Q: What does r2SCAN+rVV10 shifted to the HSE06 gap give for cubic barium hafnium sulfide?
A: The refractive index n (λ → ∞) is 2.75, the electronic contribution to the dielectric constant is 7.56, the index of refraction at 589 nm is 3.29, the lowest photon energy with direct absorption coefficient α$_{dir}$ ≥ 1 μm⁻¹ is 1.89 eV, the computed E$_{onset}$ − E$_{g}$ is 0.45 eV and the lowest photon energy with direct absorption coefficient α$_{dir}$ ≥ 10 μm⁻¹ is 2.35 eV.

Q: What does r²SCAN give for hexagonal LaCo$_{6}$Ge$_{4}$ in P$\bar{6}$m2?
A: The computed band gap is 0.00 eV.

Q: What does r2SCAN+U give for monoclinic MgTi$_{5}$O$_{10}$ in P2$_{1}$/m?
A: The mean Mg Bader volume is 4.7 Å^3, the mean Ti Bader volume is 7.5 Å^3 and the mean O Bader volume is 14.3 Å^3.

Task: estimate the r²SCAN result for hexagonal Hf$_{6}$Ga$_{2}$As in P$\bar{6}$2m.
Answer: formation energy per atom -0.62 eV/atom

Task: estimate the r2SCAN+rVV10 shifted to the HSE06 gap result for CsBi3Se5 in Pnma.
Answer: a-axis refractive index at 589 nm 3.90, n (E ∥ b, λ = 589 nm) 4.35 and refractive index n$_{c}$ at 589 nm 4.93

Q: What does r2SCAN+U shifted to the HSE06 gap give for monoclinic TlUBr$_{5}$ in C2/c?
A: The principal refractive index at 589 nm (axis inclined 14° to c) is 1.87, the n (E ∥ b, λ = 589 nm) is 1.95 and the n (λ = 589 nm, E at 38° to a) is 1.98.

Q: What does r2SCAN with spin–orbit coupling give for orthorhombic aluminum tetraoxycarbide in Cmc2$_{1}$?
A: The spin-splitting energy ΔE (VB) is 1 meV and the magnitude of the conduction-band spin splitting is 0.00 meV.

Task: estimate the r²SCAN result for tetragonal Ca$_{2}$PtN$_{2}$ in I4/mmm.
Answer: linear pressure coefficient of E$_{g}$ -13.4 meV/GPa, computed dE_g/d ln V 1.22 eV, computed direct-gap volume deformation potential a$_{V}$ 0.96 eV, relative change in magnetic moment per unit volumetric strain, (dM/M)/(dV/V) 0.32 and bulk modulus 90.6 GPa

Q: What does r²SCAN give for orthorhombic Pt$_{6}$CuZn$_{5}$ in Immm?
A: The Re ε$_{r}$ at 633 nm wavelength is -5.3 and the dielectric loss factor ε″ at 633 nm wavelength is 16.

Q: What does r2SCAN+rVV10 give for BaPdSnBi in Cmcm?
A: The average Ba Bader charge is 1.26 e, the average Pd Bader charge is -0.86 e, the average Sn Bader charge is 0.17 e and the average Bi Bader charge is -0.58 e.

Q: What does r²SCAN give for hexagonal ScTiSnN in P6$_{3}$mc?
A: The N(E$_{F}$) is 0.46 per eV per atom.

Q: What does r2SCAN+rVV10 give for trigonal Y$_{3}$Sb$_{2}$As in P$\bar{3}$m1?
A: The Y-4d N(E$_{F}$) per eV per Y atom is 0.13, the Sb-5s N(E$_{F}$) per eV per Sb atom is 0.00, the Sb-5p N(E$_{F}$) per eV per Sb atom is 0.11, the As-4s N(E$_{F}$) per eV per As atom is 0.00 and the As-4p N(E$_{F}$) per eV per As atom is 0.058.